Simulation summary

- trigonal Al5GaN4P2 [#156]: DFT (r2SCAN) heat of formation -0.98 eV/atom
- HfZrIn [P4/nmm]: PET-OMat-S (machine-learned potential) heat of formation -0.12 eV/atom
- tetragonal Ta5NbIr2Ni4 intermetallic [#139]: DFT (r2SCAN) heat of formation -0.28 eV/atom
- tetragonal LaInAl3 intermetallic [#107]: hybrid DFT (HSE06) heat of formation -0.37 eV/atom